At the transition-state theory on optB88-vdW//r²SCAN+rVV10 level, the reaction Ru(cymene)(chd) → C16H21Ru* + H* (by C-H scission; Ru(cymene)(chd) = (1,3-cyclohexadiene)(p-cymene)ruthenium) at a full inhibitor layer of (dimethylamino)trimethylsilane (bound by SiMe3(NMe2) → SiC5H14N* + ½ H2; 1.9 per nm²) on pristine Ru(0001) (1.57 nm² supercell, gas pressure 10 Pa) (remark: not checked against measurements; assumes that the H is carried off; the inhibitors move aside, over an unknown barrier; with estimated vibrations) shows a log10(r_net / s⁻¹) per site at 150 °C, competing reactions neglected of -12.9, a log10(r_net / s⁻¹) per site at 250 °C, competing reactions neglected of -11.0 and a log10(r_net / s⁻¹) per site at 350 °C, competing reactions neglected of -9.6.
According to HSE06-D3(BJ)//r²SCAN+rVV10, the etch step (*CH2)SiF2(CH3) + HF(g) → *CH3 + SiF3(CH3)(g) (HF breaking the last Si-C back bond) on α-cristobalite SiO2(101) surface with 4.9 single silanols/nm² (simulation box with 1.63 nm² in-plane area) has a slab LUMO energy vs. vacuum after reaction, with any gas-phase product removed of -1.27 eV.
According to r²SCAN+rVV10 on rev-vdW-DF2 geometries, an ordered monolayer of the alcohol C18H38O (R-OH → RO* + H*, R = octadecyl, H* on a surface anion) on bare α-Al2O3(0001) (3.41 molecules per nm², 2 per cell) (remark: not checked against measurements) has a grafting energy per molecule from the vapour onto the ungrafted surface (favourable when negative) of -3.28 eV.
At the r²SCAN+rVV10 level, Hf-substituted perovskite BaTiO3 (2 Hf on Ti sites per 8 formula units) (one SQS supercell relaxed to zero stress, Cm symmetry) (remark: not checked against measurements) shows an avg. bond distance for Ba of 2.862 Å, a shortest Ba–ligand distance of 2.768 Å, an effective number of neighbours coordinating barium of 11.9, a maximum displacement of barium atoms from their ideal sites of 0.12 Å, an avg. bond distance for Hf of 2.073 Å and a shortest Hf–ligand distance of 2.041 Å.
According to r²SCAN on r²SCAN+rVV10 geometries, a Cl atom (in Cl3Hf; bonded to Hf; one of 3 alike) of the adsorbed product of the step N-H* + HfCl4 → N-HfCl3* + HCl on (NH2 + H)/Si(100)-(2×1) (one pair per dimer, all NH2 on one side of the row) (coverage = 0.85/nm2) (remark: the product may have lower forms) has a ground-state q_Bader(Cl) of -0.69 e, a Q_Bader of Cl (final state, incl. core-hole charge) of 0.02 e, a Bader electron gain ΔN of the adsorbate in response to core ionization (overestimates the transferred charge) of 0.18 and an initial-state ΔBE(Cl 2p3/2) range across like atoms (max − min) of 0.37 eV.
According to r²SCAN+rVV10//rev-vdW-DF2, the reaction Ti(N(CH3)2)4* → Ti(CH3NCH2)(N(CH3)2)3* + H* on Si-terminated TiSi(210) (axes b < c < a) (remark: this method puts whole depositions too far uphill) has a reaction energy relative to isolated adsorbed species, without coadsorbate interactions of 0.04 eV.
According to ωB97M-V//ωB97X-D3(BJ), the gas-phase dissociative ionization e⁻ + RhCp(CO)(N2) → RhCp(N2)⁺ + CO + 2 e⁻ (remark: not checked against measurements; far from the other functionals) has a thermodynamic threshold (T = 0 K) of 8.41 eV.
According to detailed balance with unit sticking on r²SCAN+rVV10//rev-vdW-DF2, CH3I on Ni(111) (remark: the same calculation in rev-vdW-DF2 missed its lab check on binding energies) has a log10(k_des/s⁻¹) at 200 °C of 4.4, a log10(k_des/s⁻¹) at 300 °C of 6.2 and a log10(k_des/s⁻¹) at 400 °C of 7.4.
At the harmonic transition-state theory on RPBE//rev-vdW-DF2 level, the decomposition of chemisorbed or physisorbed SiHCl to surface-bound SiCl and H on Si/Ti-terminated Ti5Si3(0001) (remark: its magnetic state may differ from rev-vdW-DF2's; the program warned about an electronic state; the barrier may be too low, as DFT didn't follow the whole path) shows a log10 of the reverse reaction rate per site in s⁻¹ at unit coverages and 300 °C of 1.7.
According to LDA on r²SCAN+rVV10 geometries, a free-standing (001) film of 6 cation layers cut from tetragonal (P42/nmc) ZrO2 (indexed on a 3.6 × 3.6 × 5.2 Å cell, with 2 H2O taken up on each face per 26 Å² cell) (remark: not checked against measurements; the film left that phase as it relaxed, and what it became depends on the search; sensitive to the arrangement of H) has an absolute electrostatic potential energy difference between the vacuum regions on either side of the slab of 0.00 eV.
According to HSE06 on r²SCAN geometries, an In atom (bonded to 6 O at 2.12 to 2.25 Å) in a-In2O3 (non-defective cell, melt-quench realization 1) (remark: such values missed their lab check, which had only other elements; a learned potential made the glass; the sign means little, as η is near 1) has a ¹¹⁵In quadrupole coupling C_Q (eQV_zz/h) of -134 MHz.
At the scalar-relativistic r²SCAN level, the Ne–Tc pair (neutral atoms, isolated) (lowest-energy state found, ratio of the interatomic potential to the unscreened nuclear repulsion) (remark: not checked against measurements) shows an interatomic screening function at 0.5 Å separation of 0.0700, an interatomic screening function at 0.6 Å separation of 0.0459 and an interatomic screening function at 0.7 Å separation of 0.0304.
At the r²SCAN level, an added F atom (bonded to 2 Hf at 2.20 to 2.32 Å and 1 Ti at 2.21 Å; 2.0 Å into the monoclinic HfO2(010) from the electrode's outer plane) at F on O's site (2.0 Å into the monoclinic HfO2(010) from the electrode's outer plane) in a stack of monoclinic HfO2(010) between TiN(001) electrodes with 3.7 more O per nm² (remark: one small model of the interface) shows a q_Bader(F) in the ground state of -0.83 e and an occupancy gain of the atom carrying the core hole (states within about ±1 eV of EF) of 0.00.
At the LDA level, t-phase HfO2 (space group P42/nmc) with 12.5 cation% Ti (film constrained in plane to the (001) net of the polar phase, biaxially strained by +2%, own lowest-energy orientation, alloy modeled by one Hf28Ti4O64 SQS) (remark: not checked against measurements; the tetragonal cell is distorted, and is tetragonal only on average) shows a tr(ε∞)/3 of 5.30.
At the HSE06-D3(BJ) on r²SCAN+rVV10 geometries level, a bilayer of GaSe-type In2SSe (Se-In-In-S from the bottom) on InSe midway between AbbA BaaB and AbbA CbbC stacking (bottom-up stacking notation, uppercase anions, strained into a commensurate 1×1 cell) (remark: not checked against measurements) shows a change in electrostatic potential from the bottom vacuum to the top vacuum of -182.2 mV.
At the rev-vdW-DF2 level, adsorbed Al(CH3)2I on Al-terminated Al3Ta(110) (remark: some starts fell apart, so it may be short-lived) shows a ΔE_ZPE upon adsorption of 0.01 eV, a total net Bader charge summed over the adsorbate atoms of -0.84 e, a work function change upon adsorption at one adsorbate per 1.4 nm² of 0.11 eV and a maximum harmonic vibrational wavenumber of the adsorbate of 3004 1/cm.